Relaxed structures from a DFT study of these cases:
- HfCl4 adsorbed on a full inhibitor layer of ethanol (bound by EtOH → C2H5O* + ½ H2; 7.8 per nm²) on bare cubic TaN(100), distorted
- the reaction HfCl4 → HfCl3* + Cl* at a full inhibitor layer of ethanol (bound by EtOH → C2H5O* + ½ H2; 7.8 per nm²) on bare cubic TaN(100), distorted
- the reaction [C2H5O]* + HfCl4 → Cl* + [C2H5O]HfCl3 at a full inhibitor layer of ethanol (bound by EtOH → C2H5O* + ½ H2; 7.8 per nm²) on bare cubic TaN(100), distorted
- HfCl4 adsorbed on a full inhibitor layer of ethanol (bound by EtOH → C2H5O* + ½ H2; 7.8 per nm²), less one molecule per cell, on bare cubic TaN(100), distorted
- the reaction [C2H5O]* + HfCl4 → Cl* + [C2H5O]HfCl3 at a full inhibitor layer of ethanol (bound by EtOH → C2H5O* + ½ H2; 7.8 per nm²), less one molecule per cell, on bare cubic TaN(100), distorted

They can include metastable forms and reference structures, such as a clean host or a free molecule. Learned potentials proposed many of the starting structures, and made any amorphous part.

A slab (C24Cl4H60HfN48O12Ta48), relaxed in r2SCAN+rVV10 with the first 32 atoms held:
197
Lattice="12.4087 0 0 0 12.4087 0 0 0 27.5" pbc="T T F"
N 0 0 6
N 3.102 0 6
N 6.204 0 6
N 9.306 0 6
Ta 1.551 1.551 6
Ta 4.653 1.551 6
Ta 7.755 1.551 6
Ta 10.858 1.551 6
N 0 3.102 6
N 3.102 3.102 6
N 6.204 3.102 6
N 9.306 3.102 6
Ta 1.551 4.653 6
Ta 4.653 4.653 6
Ta 7.755 4.653 6
Ta 10.858 4.653 6
N 0 6.204 6
N 3.102 6.204 6
N 6.204 6.204 6
N 9.306 6.204 6
Ta 1.551 7.755 6
Ta 4.653 7.755 6
Ta 7.755 7.755 6
Ta 10.858 7.755 6
N 0 9.306 6
N 3.102 9.306 6
N 6.204 9.306 6
N 9.306 9.306 6
Ta 1.551 10.858 6
Ta 4.653 10.858 6
Ta 7.755 10.858 6
Ta 10.858 10.858 6
N 10.854 11.043 8.046
N 4.657 11.055 8.048
Ta 2.884 0 8.13
Ta 9.093 0.01 8.126
N 4.636 1.351 8.115
N 10.847 1.357 8.1
N 1.564 1.742 8.094
N 7.778 1.74 8.101
Ta 3.323 3.085 8.102
Ta 9.523 3.097 8.11
Ta 12.224 3.082 8.138
N 1.551 4.467 8.059
N 7.755 4.461 8.055
Ta 2.939 6.199 8.132
Ta 9.149 6.202 8.123
N 4.646 7.564 8.103
N 10.85 7.576 8.103
N 1.56 7.928 8.087
N 7.753 7.931 8.074
Ta 3.266 9.299 8.146
Ta 9.466 9.304 8.141
N 1.541 10.677 8.138
N 7.743 10.691 8.128
Ta 0.181 0.014 8.15
Ta 6.374 0.023 8.214
Ta 6.037 3.064 8.156
N 4.66 4.805 8.183
N 10.863 4.821 8.185
Ta 6.353 6.212 8.234
Ta 6.039 9.296 8.157
Ta 12.263 9.292 8.221
Ta 0.143 6.224 8.264
Ta 1.485 4.715 10.141
Ta 7.695 4.749 10.14
Ta 10.889 10.737 10.137
Ta 4.656 10.771 10.125
Ta 1.494 1.521 10.332
Ta 10.905 1.54 10.348
N 3.08 3.115 10.259
N 9.285 3.132 10.28
N 9.301 6.188 10.336
N 9.274 9.287 10.334
N 3.128 12.401 10.309
N 9.348 12.39 10.301
Ta 4.722 1.519 10.39
Ta 7.692 1.528 10.364
N 0.023 3.128 10.365
N 6.24 3.134 10.405
N 3.097 6.161 10.36
Ta 1.464 7.714 10.427
Ta 4.654 7.739 10.398
Ta 7.661 7.739 10.38
Ta 10.869 7.75 10.423
N 3.08 9.284 10.35
N 6.217 9.323 10.391
Ta 1.532 10.879 10.425
Ta 7.734 10.938 10.423
N 12.344 12.342 10.386
Ta 4.686 4.633 10.481
Ta 10.897 4.649 10.485
N 6.145 6.186 10.481
N 12.364 6.186 10.533
N 0.032 9.305 10.486
N 6.128 12.34 10.482
O 4.558 1.472 12.316
O 10.851 1.499 12.262
O 1.504 1.637 12.263
O 7.764 1.607 12.292
O 7.715 7.635 12.307
O 4.633 7.846 12.307
O 10.75 7.876 12.348
O 7.863 10.848 12.317
O 1.669 10.937 12.317
O 4.63 4.553 12.358
O 10.844 4.671 12.363
O 1.566 7.619 12.351
H 1.661 3.674 12.517
H 7.804 5.598 12.588
H 10.895 9.903 12.624
H 4.68 11.861 12.644
H 10.768 11.912 12.744
H 4.503 9.838 12.795
H 7.733 3.577 12.867
H 3.118 0.187 12.989
C 1.246 2.774 13.032
H 1.416 5.664 12.967
H 9.322 9.191 12.987
C 4.193 0.344 13.081
H 0.166 2.928 13.095
C 7.425 6.52 13.094
C 10.395 9.019 13.081
C 10.519 0.488 13.176
C 7.342 2.598 13.193
H 6.253 2.672 13.161
H 6.341 6.401 13.17
H 12.406 6.665 13.247
C 4.272 8.844 13.222
H 9.435 0.491 13.316
C 1.089 6.672 13.277
H 3.189 8.817 13.356
H 0.803 9.457 13.394
H 6.911 12.274 13.395
H 4.165 6.12 13.548
C 0.968 10.534 13.465
H 6.186 10.664 13.453
H 12.402 11.027 13.469
C 7.134 11.209 13.462
H 10.296 3.14 13.554
C 10.306 4.229 13.581
H 9.272 4.572 13.646
C 4.129 5.03 13.58
H 3.082 4.736 13.659
H 12.342 0.651 14.288
H 2.967 2.576 14.278
H 9.163 6.72 14.316
H 6.093 8.688 14.348
C 1.892 2.68 14.395
C 8.089 6.619 14.448
C 4.605 0.455 14.537
C 11.271 0.672 14.477
C 5.019 8.663 14.527
C 10.811 8.935 14.538
H 5.606 0.869 14.633
C 7.821 2.316 14.607
H 11.834 8.583 14.638
H 8.906 2.322 14.684
H 5.938 4.821 14.742
H 2.682 6.885 14.736
C 1.597 6.955 14.678
C 1.706 10.887 14.739
C 7.877 10.889 14.741
H 4.882 3.403 14.791
H 12.112 4.39 14.754
C 4.899 4.493 14.767
C 11.08 4.738 14.777
H 11.083 5.828 14.815
H 8.093 9.822 14.816
H 2.672 10.386 14.791
H 8.818 11.436 14.803
H 1.874 11.962 14.81
H 1.512 1.821 14.95
H 7.474 1.341 14.954
H 11.024 1.625 14.95
H 1.694 3.579 14.985
H 7.895 5.728 15.049
H 7.718 7.485 14.999
H 4.771 7.706 14.991
H 1.316 7.958 15.005
H 10.741 9.921 15.002
H 4.603 11.875 15
H 3.925 1.084 15.109
H 10.163 8.262 15.098
H 4.766 9.457 15.234
H 11.025 12.283 15.182
H 7.423 3.084 15.277
H 1.169 6.24 15.384
H 1.111 10.576 15.602
H 7.262 11.174 15.6
H 10.611 4.365 15.692
H 4.446 4.863 15.691
Cl 9.228 0.931 17.622
Cl 5.553 1.887 17.672
Cl 8.213 4.59 17.767
Hf 7.668 2.438 18.398
Cl 7.677 2.35 20.695

A slab (C24Cl4H60HfN48O12Ta48), relaxed in r2SCAN+rVV10 with the first 32 atoms held:
197
Lattice="12.4087 0 0 0 12.4087 0 0 0 27.5" pbc="T T F"
N 0 0 6
N 3.102 0 6
N 6.204 0 6
N 9.306 0 6
Ta 1.551 1.551 6
Ta 4.653 1.551 6
Ta 7.755 1.551 6
Ta 10.858 1.551 6
N 0 3.102 6
N 3.102 3.102 6
N 6.204 3.102 6
N 9.306 3.102 6
Ta 1.551 4.653 6
Ta 4.653 4.653 6
Ta 7.755 4.653 6
Ta 10.858 4.653 6
N 0 6.204 6
N 3.102 6.204 6
N 6.204 6.204 6
N 9.306 6.204 6
Ta 1.551 7.755 6
Ta 4.653 7.755 6
Ta 7.755 7.755 6
Ta 10.858 7.755 6
N 0 9.306 6
N 3.102 9.306 6
N 6.204 9.306 6
N 9.306 9.306 6
Ta 1.551 10.858 6
Ta 4.653 10.858 6
Ta 7.755 10.858 6
Ta 10.858 10.858 6
N 7.763 4.455 8.05
N 4.664 11.05 8.05
N 10.862 11.044 8.047
Ta 0.202 0.021 8.115
Ta 2.902 0.005 8.144
Ta 6.401 0.032 8.134
Ta 9.104 0.011 8.148
N 4.653 1.351 8.111
N 10.861 1.351 8.099
N 1.547 1.745 8.104
N 7.761 1.75 8.105
Ta 3.3 3.066 8.116
Ta 9.505 3.076 8.124
Ta 12.2 3.097 8.13
N 1.554 4.466 8.052
Ta 2.908 6.216 8.131
Ta 9.106 6.219 8.125
N 4.619 7.565 8.095
N 10.812 7.568 8.1
N 1.517 7.935 8.096
N 7.716 7.943 8.092
Ta 6.002 9.289 8.128
Ta 12.215 9.283 8.138
N 7.707 10.687 8.144
Ta 6.015 3.083 8.184
N 4.605 4.813 8.153
N 10.809 4.826 8.159
Ta 0.113 6.211 8.242
Ta 6.331 6.198 8.195
Ta 3.224 9.302 8.205
Ta 9.431 9.305 8.213
N 1.501 10.683 8.166
Ta 1.437 4.73 10.136
Ta 7.639 4.726 10.135
Ta 4.539 10.777 10.13
Ta 10.75 10.77 10.132
Ta 1.538 1.527 10.344
Ta 10.838 1.548 10.341
N 0.013 3.082 10.344
N 3.041 3.137 10.29
N 9.262 3.153 10.313
N 9.251 6.168 10.34
N 6.154 9.342 10.343
N 6.152 12.354 10.327
N 12.356 12.353 10.288
N 3.124 0.016 10.368
N 9.335 0.011 10.376
Ta 7.739 1.549 10.375
Ta 4.647 1.559 10.376
N 6.245 3.077 10.434
Ta 4.705 4.602 10.442
N 3.06 6.156 10.357
N 6.101 6.239 10.415
Ta 1.419 7.724 10.424
Ta 10.739 7.749 10.427
Ta 4.532 7.761 10.397
Ta 7.632 7.755 10.388
N 3.007 9.256 10.443
N 9.216 9.252 10.439
N 12.362 9.333 10.374
Ta 1.604 10.875 10.447
Ta 7.811 10.881 10.43
Ta 10.908 4.64 10.454
N 12.316 6.235 10.495
O 4.569 1.458 12.308
O 10.865 1.483 12.259
O 1.498 1.63 12.27
O 7.771 1.589 12.302
O 4.689 4.541 12.332
O 10.882 4.671 12.341
O 1.49 7.623 12.346
O 7.647 7.628 12.309
O 4.594 7.852 12.31
O 7.812 10.838 12.322
O 1.575 10.937 12.332
O 10.726 7.869 12.353
H 1.577 3.667 12.535
H 7.678 5.586 12.573
H 4.679 11.846 12.627
H 10.811 9.888 12.685
H 10.833 11.892 12.718
H 4.427 9.83 12.842
H 7.681 3.556 12.882
H 1.374 5.65 12.904
H 3.112 0.174 12.962
C 1.198 2.754 13.047
H 9.263 9.122 13.041
C 4.187 0.33 13.062
H 0.113 2.866 13.109
C 7.336 6.515 13.092
C 10.342 8.982 13.122
C 10.534 0.455 13.153
H 6.225 2.612 13.164
C 7.315 2.569 13.205
H 6.251 6.428 13.18
C 1.033 6.642 13.249
H 12.351 6.619 13.225
C 4.211 8.823 13.245
H 9.446 0.421 13.261
H 3.128 8.775 13.378
H 0.823 9.424 13.443
H 6.863 12.253 13.407
H 10.193 3.139 13.463
C 10.252 4.226 13.513
H 9.234 4.617 13.527
H 3.057 4.666 13.541
C 4.097 4.999 13.518
H 4.091 6.091 13.491
C 0.941 10.507 13.509
H 6.145 10.639 13.464
H 12.354 10.954 13.547
C 7.089 11.189 13.471
H 12.317 0.64 14.326
H 2.923 2.577 14.292
H 9.095 6.682 14.288
C 1.847 2.676 14.409
C 8.022 6.587 14.435
H 6.031 8.671 14.376
C 4.583 0.44 14.523
C 11.239 0.648 14.477
C 4.957 8.626 14.549
H 5.571 0.878 14.634
C 7.798 2.294 14.617
C 10.772 8.867 14.571
H 8.883 2.32 14.694
C 4.82 4.489 14.748
H 2.635 6.829 14.702
C 1.549 6.885 14.654
H 11.814 8.569 14.651
C 7.84 10.872 14.746
H 4.844 3.399 14.767
H 11.994 4.278 14.79
C 10.98 4.676 14.762
H 5.846 4.857 14.779
H 11.034 5.764 14.818
H 8.051 9.804 14.825
H 2.692 10.432 14.775
C 1.708 10.898 14.752
H 8.784 11.416 14.797
H 1.839 11.978 14.81
H 10.964 1.599 14.939
H 7.469 1.314 14.966
H 1.472 1.823 14.976
H 1.647 3.582 14.987
H 7.833 5.687 15.025
H 7.667 7.447 15.007
H 4.723 7.654 14.992
H 1.255 7.87 15.02
H 4.599 11.859 14.984
H 3.881 1.051 15.089
H 10.168 8.139 15.112
H 10.653 9.831 15.071
H 10.98 12.256 15.175
H 7.385 3.057 15.285
H 1.135 6.138 15.336
H 4.688 9.4 15.273
H 10.444 4.315 15.644
H 4.304 4.836 15.648
H 1.153 10.572 15.637
H 7.232 11.164 15.607
Cl 9.195 0.946 17.637
Cl 5.507 1.856 17.663
Cl 8.13 4.593 17.775
Hf 7.61 2.434 18.402
Cl 7.606 2.346 20.699

A slab (C22Cl4H55HfN48O11Ta48), relaxed in r2SCAN+rVV10 with the first 32 atoms held:
189
Lattice="12.4087 0 0 0 12.4087 0 0 0 27.5" pbc="T T F"
N 0 0 6
N 3.102 0 6
N 6.204 0 6
N 9.306 0 6
Ta 1.551 1.551 6
Ta 4.653 1.551 6
Ta 7.755 1.551 6
Ta 10.858 1.551 6
N 0 3.102 6
N 3.102 3.102 6
N 6.204 3.102 6
N 9.306 3.102 6
Ta 1.551 4.653 6
Ta 4.653 4.653 6
Ta 7.755 4.653 6
Ta 10.858 4.653 6
N 0 6.204 6
N 3.102 6.204 6
N 6.204 6.204 6
N 9.306 6.204 6
Ta 1.551 7.755 6
Ta 4.653 7.755 6
Ta 7.755 7.755 6
Ta 10.858 7.755 6
N 0 9.306 6
N 3.102 9.306 6
N 6.204 9.306 6
N 9.306 9.306 6
Ta 1.551 10.858 6
Ta 4.653 10.858 6
Ta 7.755 10.858 6
Ta 10.858 10.858 6
N 1.554 4.462 8.041
Ta 0.157 0.026 8.114
Ta 2.883 0.027 8.11
Ta 9.078 0.007 8.108
N 4.635 1.399 8.148
N 10.828 1.359 8.104
N 1.535 1.744 8.13
N 7.77 1.771 8.078
Ta 3.291 3.089 8.106
Ta 9.53 3.106 8.14
N 7.795 4.464 8.079
N 4.603 4.816 8.147
N 10.84 4.844 8.12
Ta 2.924 6.239 8.131
Ta 9.119 6.239 8.121
N 4.648 7.59 8.067
N 10.852 7.595 8.074
N 7.675 7.936 8.128
N 1.489 7.964 8.104
Ta 5.994 9.336 8.137
Ta 12.211 9.336 8.134
N 4.624 11.074 8.064
N 10.801 11.055 8.058
Ta 6.348 0.052 8.15
Ta 12.228 3.086 8.21
Ta 0.153 6.202 8.162
Ta 6.334 6.173 8.157
N 1.52 10.712 8.203
N 7.692 10.706 8.195
Ta 6.041 3.127 8.3
Ta 3.21 9.307 8.261
Ta 9.394 9.291 8.265
Ta 1.499 4.776 10.13
Ta 10.766 10.789 10.141
Ta 7.645 1.57 10.159
Ta 7.64 4.661 10.162
Ta 4.573 10.78 10.155
N 3.072 0.025 10.298
N 9.263 0.037 10.305
N 3.046 3.126 10.288
N 3.099 6.166 10.334
N 9.249 6.156 10.342
N 6.137 6.253 10.35
N 12.33 6.277 10.332
N 12.349 12.351 10.324
Ta 1.417 1.591 10.391
Ta 4.698 1.633 10.418
Ta 10.894 1.617 10.374
N 9.25 3.122 10.35
Ta 10.885 4.586 10.404
Ta 1.516 7.805 10.388
Ta 4.479 7.788 10.398
Ta 7.733 7.81 10.433
Ta 10.705 7.789 10.398
N 6.155 9.318 10.353
N 12.355 9.333 10.359
N 6.155 12.364 10.369
N 0.054 3.183 10.464
Ta 4.726 4.542 10.518
N 3.021 9.354 10.535
Ta 7.767 10.817 10.475
Ta 1.561 10.857 10.493
N 9.251 9.338 10.553
N 6.315 3.097 10.691
O 4.595 1.49 12.345
O 10.772 1.532 12.31
O 1.49 1.661 12.299
O 10.944 4.614 12.312
O 1.512 7.56 12.301
O 7.66 7.691 12.347
O 10.792 7.819 12.32
O 4.544 7.903 12.33
O 4.609 4.637 12.4
H 1.744 5.502 12.363
O 1.455 10.916 12.371
O 7.75 10.857 12.368
H 4.574 9.936 12.637
H 7.641 5.686 12.719
H 8.782 1.812 12.768
H 10.664 9.823 12.776
H 4.569 11.911 12.846
H 9.374 0.144 12.859
H 0.555 3.378 12.921
H 0.229 6.153 13.03
C 1.301 6.35 12.957
H 3.069 0.374 13.125
C 9.649 1.183 13.073
H 2.331 3.336 13.094
H 6.138 6.548 13.069
C 7.224 6.62 13.143
C 4.184 9.006 13.114
H 3.095 9.108 13.134
C 4.155 0.463 13.196
C 1.409 2.745 13.199
C 10.415 8.833 13.214
H 9.652 5.856 13.252
H 9.329 8.83 13.326
H 6.163 2.593 13.387
H 9.316 4.118 13.439
C 10.112 4.879 13.405
H 12.098 10.822 13.384
H 0.469 12.405 13.356
H 7.21 0.046 13.517
C 0.653 11.334 13.455
H 7.071 4.097 13.579
H 6.168 11.039 13.637
C 7.211 11.356 13.558
C 4.915 4.311 13.731
C 6.206 3.536 13.925
H 4.078 3.728 14.138
H 3.069 6.49 14.155
H 4.953 5.25 14.296
C 2.001 6.324 14.297
H 12.207 8.597 14.368
C 11.131 8.668 14.536
C 4.761 8.922 14.508
H 5.849 8.938 14.471
C 4.584 0.705 14.632
C 9.886 1.362 14.557
C 1.243 2.268 14.628
C 7.662 6.755 14.589
H 5.667 0.766 14.73
C 10.891 4.873 14.707
H 8.726 6.974 14.668
H 9.035 11.147 14.7
H 0.273 1.789 14.761
H 10.187 2.382 14.787
H 11.476 3.959 14.807
H 1.851 5.358 14.785
H 11.578 5.718 14.756
H 7.935 9.77 14.819
H 1.532 9.925 14.828
C 7.985 10.858 14.761
C 1.323 10.994 14.768
H 10.669 0.682 14.903
H 2.021 1.556 14.902
H 1.598 7.116 14.937
H 2.264 11.533 14.875
H 4.164 1.639 15.008
H 6.339 3.333 14.992
H 10.801 7.759 15.042
H 4.445 8.001 15.003
H 8.972 1.14 15.113
H 7.463 5.825 15.126
H 7.113 7.55 15.093
H 4.418 9.767 15.111
H 10.934 9.515 15.197
H 1.301 3.116 15.316
H 4.233 12.301 15.272
H 10.207 4.942 15.557
H 0.675 11.266 15.605
H 7.561 11.275 15.678
Cl 4.272 5.502 17.097
Cl 2.147 8.622 17.493
Cl 0.526 5.192 17.631
Hf 2.416 6.419 18.112
Cl 2.748 6.354 20.386

A slab (C22Cl4H55HfN48O11Ta48), relaxed in r2SCAN+rVV10 with the first 32 atoms held:
189
Lattice="12.4087 0 0 0 12.4087 0 0 0 27.5" pbc="T T F"
N 0 0 6
N 3.102 0 6
N 6.204 0 6
N 9.306 0 6
Ta 1.551 1.551 6
Ta 4.653 1.551 6
Ta 7.755 1.551 6
Ta 10.858 1.551 6
N 0 3.102 6
N 3.102 3.102 6
N 6.204 3.102 6
N 9.306 3.102 6
Ta 1.551 4.653 6
Ta 4.653 4.653 6
Ta 7.755 4.653 6
Ta 10.858 4.653 6
N 0 6.204 6
N 3.102 6.204 6
N 6.204 6.204 6
N 9.306 6.204 6
Ta 1.551 7.755 6
Ta 4.653 7.755 6
Ta 7.755 7.755 6
Ta 10.858 7.755 6
N 0 9.306 6
N 3.102 9.306 6
N 6.204 9.306 6
N 9.306 9.306 6
Ta 1.551 10.858 6
Ta 4.653 10.858 6
Ta 7.755 10.858 6
Ta 10.858 10.858 6
N 1.545 4.46 8.033
Ta 0.159 0.029 8.133
Ta 2.891 0.017 8.108
N 10.813 1.346 8.117
N 4.641 1.394 8.144
N 1.547 1.739 8.119
N 7.781 1.761 8.079
Ta 3.297 3.091 8.111
Ta 9.537 3.104 8.144
Ta 12.22 3.069 8.146
N 7.795 4.454 8.078
N 10.86 4.834 8.129
Ta 6.337 6.162 8.148
Ta 9.122 6.22 8.116
N 4.635 7.586 8.088
N 10.846 7.574 8.082
N 7.688 7.923 8.116
N 1.495 7.958 8.096
Ta 5.985 9.316 8.133
Ta 12.203 9.314 8.124
N 7.699 10.675 8.121
N 10.812 11.047 8.056
N 4.641 11.068 8.064
Ta 9.078 12.401 8.125
Ta 6.362 0.04 8.157
N 4.611 4.81 8.151
Ta 0.157 6.201 8.182
Ta 2.928 6.23 8.152
Ta 9.408 9.279 8.247
N 1.501 10.713 8.192
Ta 6.049 3.12 8.3
Ta 3.19 9.316 8.271
Ta 1.535 4.782 10.13
Ta 10.769 10.779 10.139
Ta 7.66 1.561 10.161
Ta 7.644 4.639 10.159
Ta 4.587 10.767 10.153
N 3.078 0.009 10.297
N 9.285 0.036 10.328
N 3.057 3.109 10.296
N 9.265 6.141 10.321
N 6.159 6.233 10.335
N 6.17 9.293 10.346
N 12.368 9.314 10.34
N 12.348 12.33 10.338
Ta 1.435 1.563 10.372
Ta 4.712 1.613 10.413
Ta 10.901 1.58 10.372
N 9.255 3.104 10.357
N 0.058 3.172 10.379
Ta 10.873 4.564 10.426
N 3.13 6.16 10.369
N 12.335 6.242 10.355
Ta 1.534 7.775 10.39
Ta 4.499 7.777 10.42
Ta 7.769 7.796 10.401
Ta 10.732 7.775 10.411
Ta 7.764 10.824 10.392
N 6.151 12.356 10.367
Ta 4.738 4.53 10.521
N 9.262 9.332 10.529
Ta 1.574 10.83 10.502
N 3.045 9.338 10.582
N 6.321 3.077 10.694
O 4.614 1.448 12.349
O 10.841 1.507 12.292
O 1.482 1.643 12.289
O 10.845 4.604 12.317
O 1.505 7.527 12.31
O 7.745 7.674 12.307
O 4.655 7.843 12.343
O 10.831 7.836 12.326
O 7.771 10.929 12.309
O 4.636 4.617 12.403
H 1.645 5.463 12.365
O 1.427 10.921 12.382
H 7.692 5.675 12.7
H 4.561 9.84 12.808
H 11.17 9.805 12.801
H 4.605 11.841 12.753
H 0.546 3.349 12.927
H 2.328 3.409 12.876
H 10.493 11.98 12.897
H 6.694 0.1 13.045
H 3.085 0.29 13.049
H 8.44 0.336 12.982
C 1.245 6.328 12.967
C 4.17 0.377 13.141
C 1.463 2.777 13.128
H 0.166 6.17 13.051
H 6.231 6.565 13.108
C 7.322 6.626 13.131
H 6.123 9.07 13.079
H 12.121 0.201 13.196
C 11.061 0.468 13.213
C 5.043 8.91 13.169
C 10.619 8.925 13.192
H 9.551 9.176 13.203
C 7.654 12.004 13.202
H 6.175 2.569 13.424
H 9.785 3.212 13.367
C 10.07 4.266 13.442
H 9.161 4.869 13.424
H 7.076 4.079 13.632
H 1.684 9.292 13.579
C 1.879 10.367 13.601
C 4.915 4.288 13.738
H 2.962 10.502 13.658
C 6.204 3.516 13.958
H 4.071 3.705 14.126
H 3.027 6.386 14.157
H 4.941 5.227 14.305
C 1.954 6.266 14.3
C 7.847 6.799 14.538
H 8.936 6.765 14.55
C 4.578 0.533 14.596
C 10.613 0.882 14.602
H 9.549 1.116 14.62
C 1.525 2.386 14.59
H 12.205 8.433 14.57
C 11.13 8.619 14.585
C 4.648 8.668 14.611
C 7.783 11.487 14.621
H 5.653 0.46 14.734
C 10.827 4.54 14.722
H 3.57 8.564 14.714
H 8.744 10.985 14.749
H 2.426 1.819 14.804
H 11.736 3.942 14.779
H 1.757 5.308 14.785
H 11.108 5.593 14.786
H 6.992 10.764 14.826
H 0.146 10.928 14.754
C 1.229 11.034 14.79
H 1.472 12.095 14.823
H 0.668 1.776 14.868
H 11.148 1.772 14.93
H 1.59 7.068 14.949
H 7.531 7.766 14.935
H 4.269 1.504 14.984
H 6.313 3.316 15.029
H 10.633 7.74 14.995
H 5.116 7.754 14.987
H 1.528 3.274 15.225
H 7.465 6.012 15.194
H 4.977 9.501 15.24
H 4.101 12.164 15.2
H 10.801 0.081 15.322
H 10.931 9.457 15.256
H 7.715 12.294 15.353
H 10.202 4.297 15.586
H 1.586 10.565 15.71
Cl 4.031 4.891 17.093
Cl 0.296 5.244 17.602
Cl 2.494 8.333 17.603
Hf 2.367 6.095 18.141
Cl 2.659 5.888 20.411

A slab (C22H55N48O11Ta48), relaxed in r2SCAN+rVV10 with the first 32 atoms held:
184
Lattice="12.4087 0 0 0 12.4087 0 0 0 22.5" pbc="T T F"
N 0 0 6
N 3.102 0 6
N 6.204 0 6
N 9.306 0 6
Ta 1.551 1.551 6
Ta 4.653 1.551 6
Ta 7.755 1.551 6
Ta 10.858 1.551 6
N 0 3.102 6
N 3.102 3.102 6
N 6.204 3.102 6
N 9.306 3.102 6
Ta 1.551 4.653 6
Ta 4.653 4.653 6
Ta 7.755 4.653 6
Ta 10.858 4.653 6
N 0 6.204 6
N 3.102 6.204 6
N 6.204 6.204 6
N 9.306 6.204 6
Ta 1.551 7.755 6
Ta 4.653 7.755 6
Ta 7.755 7.755 6
Ta 10.858 7.755 6
N 0 9.306 6
N 3.102 9.306 6
N 6.204 9.306 6
N 9.306 9.306 6
Ta 1.551 10.858 6
Ta 4.653 10.858 6
Ta 7.755 10.858 6
Ta 10.858 10.858 6
N 1.543 4.461 8.033
Ta 0.158 0.029 8.132
Ta 2.891 0.018 8.108
N 10.812 1.348 8.114
N 4.639 1.396 8.144
N 1.546 1.74 8.118
N 7.781 1.763 8.079
Ta 3.295 3.093 8.111
Ta 9.536 3.106 8.145
Ta 12.219 3.071 8.148
N 7.794 4.456 8.078
N 10.859 4.836 8.129
Ta 6.336 6.164 8.148
Ta 9.122 6.221 8.116
N 4.634 7.587 8.088
N 10.846 7.576 8.081
N 7.689 7.924 8.116
N 1.496 7.958 8.097
Ta 5.984 9.317 8.132
Ta 12.203 9.316 8.124
N 7.698 10.678 8.122
N 10.811 11.049 8.055
N 4.641 11.069 8.064
Ta 9.077 12.403 8.124
Ta 6.361 0.043 8.155
N 4.611 4.811 8.151
Ta 0.157 6.203 8.182
Ta 2.928 6.23 8.152
Ta 9.407 9.281 8.248
N 1.5 10.714 8.191
Ta 6.048 3.121 8.303
Ta 3.189 9.317 8.275
Ta 1.534 4.784 10.131
Ta 10.768 10.781 10.139
Ta 7.658 1.564 10.161
Ta 7.643 4.639 10.16
Ta 4.585 10.77 10.153
N 3.077 0.01 10.296
N 9.282 0.037 10.327
N 3.056 3.111 10.297
N 9.263 6.144 10.32
N 6.157 6.232 10.335
N 6.169 9.295 10.346
N 12.366 9.316 10.34
N 12.346 12.332 10.336
Ta 1.431 1.565 10.37
Ta 4.71 1.616 10.412
Ta 10.899 1.584 10.37
N 9.253 3.107 10.36
N 0.057 3.174 10.381
Ta 10.872 4.565 10.427
N 3.128 6.161 10.37
N 12.334 6.244 10.355
Ta 1.532 7.777 10.394
Ta 4.496 7.779 10.422
Ta 7.765 7.798 10.399
Ta 10.729 7.777 10.408
Ta 7.765 10.822 10.392
N 6.151 12.357 10.363
Ta 4.737 4.529 10.528
N 9.261 9.333 10.529
Ta 1.573 10.828 10.5
N 3.045 9.34 10.587
N 6.319 3.078 10.699
O 4.613 1.446 12.349
O 10.838 1.51 12.291
O 1.48 1.641 12.286
O 10.845 4.61 12.319
O 1.503 7.528 12.31
O 7.74 7.676 12.306
O 4.656 7.847 12.345
O 10.824 7.841 12.325
O 7.77 10.93 12.309
O 4.633 4.619 12.412
H 1.644 5.465 12.377
O 1.422 10.925 12.381
H 7.696 5.676 12.696
H 4.604 11.837 12.741
H 4.555 9.843 12.805
H 11.155 9.816 12.786
H 0.54 3.343 12.929
H 2.321 3.408 12.877
H 10.487 11.983 12.893
H 6.692 0.101 13.043
H 3.083 0.283 13.04
H 8.438 0.339 12.979
C 1.243 6.332 12.976
C 4.168 0.372 13.134
C 1.458 2.773 13.127
H 0.163 6.176 13.055
H 6.234 6.562 13.112
C 7.324 6.626 13.13
H 6.122 9.082 13.069
H 12.117 0.2 13.193
C 11.056 0.47 13.21
C 5.043 8.917 13.166
C 10.605 8.936 13.18
H 9.537 9.184 13.185
C 7.653 12.006 13.199
H 6.19 2.566 13.404
H 9.795 3.219 13.378
C 10.079 4.273 13.449
H 9.169 4.874 13.436
H 7.077 4.081 13.628
H 1.685 9.288 13.567
C 1.88 10.363 13.594
H 2.962 10.499 13.649
C 4.914 4.267 13.743
C 6.211 3.506 13.95
H 4.077 3.664 14.115
H 3.019 6.399 14.168
H 4.928 5.196 14.329
C 1.947 6.283 14.312
C 7.857 6.8 14.534
H 8.945 6.771 14.537
C 4.575 0.519 14.59
C 10.61 0.883 14.599
H 9.546 1.117 14.618
C 1.522 2.374 14.586
H 12.186 8.456 14.565
C 11.112 8.642 14.577
C 4.664 8.68 14.613
C 7.784 11.491 14.619
H 5.649 0.446 14.729
C 10.841 4.55 14.727
H 3.587 8.569 14.729
H 8.746 10.992 14.747
H 2.421 1.8 14.793
H 11.751 3.952 14.78
H 1.749 5.335 14.813
H 11.122 5.603 14.787
H 6.994 10.766 14.825
H 0.15 10.922 14.753
C 1.233 11.022 14.79
H 1.482 12.082 14.835
H 0.664 1.765 14.863
H 11.145 1.772 14.928
H 7.54 7.767 14.932
H 4.266 1.487 14.982
H 6.328 3.293 15.017
H 1.588 7.089 14.957
H 5.141 7.771 14.986
H 10.613 7.767 14.992
H 1.533 3.258 15.226
H 7.482 6.012 15.191
H 4.997 9.518 15.232
H 10.91 9.486 15.241
H 4.096 12.147 15.189
H 10.798 0.082 15.319
H 7.715 12.299 15.351
H 10.219 4.307 15.593
H 1.588 10.541 15.706
